First-principles data

r2SCAN meta-GGA predicts that Ru at the Ir position in Zn$_2$IrMg (space group I4/mmm, no. 139) (1/9 substitution) has a DOS within ~0.4 eV of E$_F$ of 0.348 states/eV per atom.
GGA-PBEsol gives Nb at the Ti position in AlWTaTi (space group F-43m, no. 216) (1/8 substitution) (remark: doubtful) a DOS within ~0.4 eV of E$_F$ of 0.761 states/eV per atom.
GGA-PBEsol predicts that Nb substituting for Mo (site 3 of 3) in WMo6 (space group I4/mmm) (8.33% Nb) has a DOS within ~0.4 eV of E$_F$ of 0.594 states/eV per atom.
GGA-PBEsol gives CoCN$_2$ (space group P6$_3$/mmc, no. 194) a DOS within ~0.4 eV of E$_F$ of 0.417 states/eV per atom.
AM05 predicts that Ga$_9$Au$_2$Cu$_{10}$Mg$_3$Ca$_6$ (space group P2, no. 3) (far configuration) has a DOS within ~0.4 eV of E$_F$ of 0.457 states/eV per atom.
GGA-PBEsol predicts that Tl at the In position in SnInMg$_6$ (space group P4/mmm, no. 123) (1/8 substitution) (remark: doubtful) has a DOS within ~0.4 eV of E$_F$ of 0.432 states/eV per atom.
r2SCAN meta-GGA gives TiIrPt2 (space group P4/mmm) a DOS within ~0.4 eV of E$_F$ of 0.492 states/eV per atom.
HSE12s gives Sc substituting for Pt in L12 TiPt3 (space group Pm-3m) (8.33% Sc) (remark: doubtful) a DOS within ~0.4 eV of E$_F$ of 0.563 states/eV per atom.